Computed values

Crystal	Case	Functional	Transition-state interatomic distance of the Ga–Sn bond made in the reaction [Å]	Transition-state interatomic distance of the Ga–H bond made in the reaction [Å]	TS bond length of the Sn–H bond that is cleaved [Å]	Lower bound on the imaginary vibrational wavenumber of the transition state [cm⁻¹]
Ge(001)-(2×1):H	reaction GaCH3(g) + H* → GaH(CH3)* (insertion in a surface bond) at a surface Sn atom next to Ge, surface supercell of 2.56 nm²	r²SCAN+rVV10	3.45	1.63	2.20	278